Formula, Case, Method, Bader charge on the reacting Ru atom in the transition state [e], Bader charge on the reacting C atom in the transition state [e], Bader charge on the reacting H atom in the transition state [e]
bare Ru(0001), "reaction Hf(OiPr)4 → C12H27HfO4* + H* (by C-H scission; Hf(OiPr)4 = tetraisopropoxohafnium), 1.57 nm² cell", r²SCAN+rVV10, 0.03, 0.40, -0.03